{"formula": "HfZrO4", "sg": "Pc", "case": "Al on Zr's site next to interstitial H, polar orthorhombic phase, Hf and Zr in alternate (001) planes, charge 0, atom: O with 1 H at 0.98 Å, 1 Al at 1.96 Å, 1 Hf at 2.38 Å and 1 Zr at 2.45 Å, 1.0 Å from the defect", "xc": "PBEsol ΔSCF on r2SCAN geometries", "remark": "such values missed their lab check", "O 1s core-level shift relative to the same site in the perfect crystal [eV]": 1.67, "O 1s BE shift referenced to the mean over O sites in the pristine host [eV]": 1.44}
{"formula": "atomic chlorine adsorbed as a layer on Al-terminated RuAl(100)", "case": "in-plane cell area 1.07 nm²", "xc": "rev-vdW-DF2", "remark": "not checked against measurements; the surface itself rearranges; at best metastable in rev-vdW-DF2", "adsorbate formation energy averaged over the layer, 12.1 nm⁻², with the chemical potential set by Cl2(g) [eV]": -1.76}
{"formula": "Zr(NMe2)4 adsorbed on bare rutile TiO2(110)", "case": "non-dissociative adsorption, θ = 0.87 nm⁻²", "xc": "rev-vdW-DF2//r2SCAN+rVV10", "remark": "not checked against measurements; partly dissociated, with a bond stretched by over 18%; the gap nearly closes, so it's sensitive to the cell and method; depends on the slab's thickness; at best metastable, as a reacted form is lower in r2SCAN+rVV10", "ΔE_ads (negative means binding) [eV]": -2.27}
{"formula": "the reaction Si2* → 2 Si* on Ru(0001)", "xc": "harmonic transition-state theory on r2SCAN+rVV10//rev-vdW-DF2", "remark": "the same calculation in rev-vdW-DF2 missed its lab check on barriers; an adsorbate's atoms are at most weakly bonded to each other", "log₁₀ of the forward rate constant kf (s⁻¹) at 200 °C": 9.7, "log₁₀ of the forward rate constant kf (s⁻¹) at 300 °C": 10.2, "log₁₀ of the forward rate constant kf (s⁻¹) at 400 °C": 10.5}
{"formula": "phosphosilicate glass with one P to eight Si (modelled as Si32P4O74)", "case": "reaction P-O + HF → P-F + H-O of one molecule with one P-O bond, at one 1.58 Å bond picked for a low transition state, with the attacked P bonded to 4 O, and the leaving O to 2 P at an angle of 132° to the bond", "xc": "transition-state theory on r2SCAN+rVV10", "remark": "not checked against measurements; the glass is a bond-switching model; other bonds change too; may be several orders of magnitude too high; the highest of 3 saddles; the molecule is no longer intact at the start; the H passes by way of another atom; rough, as the saddle's unstable mode wasn't resolved; a higher saddle may lie on the way; no tunnelling or back reaction", "base-10 logarithm of the unimolecular rate constant in s⁻¹ for reaction of the pre-reactive complex at 25 °C": 1.5}
{"formula": "F-for-O substitution in amorphous In-Ga oxide with 2 In to every 1 Ga", "case": "averaged over sites, Fermi level at EC, chemical potentials from ½F2 and ½O2", "xc": "HISS", "remark": "a learned potential made the glass; not checked against measurements", "E_f (q = +1) [eV]": -0.76}
{"formula": "surface reaction SiI3CH3* → CH3* + SiI3* on the Si termination of TiSi(210) indexed with b < c < a", "xc": "harmonic transition-state theory on r2SCAN+rVV10//rev-vdW-DF2", "remark": "the same calculation in rev-vdW-DF2 missed its lab check on barriers; only an estimate, as no saddle converged; further bonds break past the saddle", "log₁₀ of the surface reaction probability per collision from the gas phase at 300 °C": -0.7}
{"formula": "complex formation step C2H3N3 + [Ga(C2H3N3)(H2O)5]³⁺ ⇌ [Ga(C2H3N3)2(H2O)4]³⁺ + H2O in aqueous medium", "case": "ligand, in any protonation state: 1,2,4-triazole", "xc": "r2SCAN-D4/SMD//B3LYP-D4 with 12 explicit outer waters", "remark": "the same calculation in ωB97M-V/SMD missed its lab check; the method's mean absolute error on like measurements is 1.9 log units; a structure keeps a stray imaginary mode", "log K for binding at 25 °C": -2.6}